Calculated properties

compound & space group & case & functional & smallest direct energy gap from single-shot GW with r²SCAN orbitals and eigenvalues [eV] & E$_g$,dir − E$_g$ (G0W0 on r2SCAN) [eV] & measured \\
\hline
Tl$_2$HgGeTe$_4$ & I$\bar{4}$2m, No. 121 & - & G0W0@r²SCAN & 0.91 & 0.36 & - \\
orthorhombic Cd$_2$SnO$_4$ & - & - & G0W0@r²SCAN & 2.20 & 0.05 & - \\
BeCdGe2As4 & I-4 & start: r²SCAN & G0W0@r²SCAN & 1.17 & 0.05 & - \\
α-Al$_2$O$_3$ & R$\bar{3}$c, No. 167 & - & G0W0@r²SCAN & 9.70 & 0.00 & band gap = 8.8 eV (α, 300 K) \\
andalusite-type Al$_2$GeO$_5$ & - & - & G0W0@r²SCAN & 7.18 & 0.00 & - \\
InSiSe$_3$ & P$\bar{3}$1m, No. 162 & - & G0W0@r²SCAN & 2.50 & 0.25 & - \\
CdGaSbTe & R3m, No. 160 & start: r²SCAN & G0W0@r²SCAN & 0.73 & 0.00 & - \\
Lu$_2$O$_3$ & Ia$\bar{3}$, No. 206 & - & G0W0@r²SCAN & 5.91 & 0.00 & band gap = 5.8 eV (cubic) \\
NaInTe$_2$ & I4/mcm, No. 140 & - & G0W0@r²SCAN & 1.96 & 0.19 & - \\
PbSnTe2 & R-3m & start: r²SCAN & G0W0@r²SCAN & 0.75 & 0.00 & - \\